Ta4MoSSe9 (R3m), neutral S on the Se site (SSe) (site 1 of 9), 45-atom cell, from the pure elements by r²SCAN+D3(BJ)-ATM+SOC (remark: doubtful: it includes the strain energy of another functional's geometry) -> formation energy -0.50 eV
TiMo3Ge7Si (Pm), neutral Ti on the Mo site (TiMo) (site 3 of 3), 24-atom cell, from the pure elements by MS-B86bl (remark: doubtful: it includes the strain energy of another functional's geometry) -> formation energy -0.21 eV
Ba2TiRuO6 (I4/mmm), neutral Ba vacancy, 30-atom cell, from the pure elements by MACE-MPA-0 (machine-learned potential) -> formation energy 6.09 eV
SnSi11 (C222), neutral F interstitial, 24-atom cell, Sn-rich by LDA (remark: doubtful: it includes the strain energy of another functional's geometry) -> formation energy -2.28 eV
Pd12CuSb3 (P4/mmm), neutral Cu-on-Sb antisite (site 1 of 2), 32-atom cell, from the pure elements by BEEF-vdW (remark: doubtful: it includes the strain energy of another functional's geometry) -> formation energy 0.99 eV
Rh2NiInC (P4/mmm), neutral In monovacancy (VIn), 30-atom cell, from the pure elements by TM (remark: doubtful: it includes the strain energy of another functional's geometry) -> formation energy 2.43 eV
HgZn5S3Se3 (Pmm2), neutral Hg on the S site (HgS) (site 3 of 3), 24-atom cell, from the pure elements by r2SCAN -> formation energy 2.84 eV
Si2GeSn (I212121), neutral Ge vacancy, 32-atom cell, from the pure elements by PET-MAD-S 1.6 (machine-learned potential) -> formation energy 2.47 eV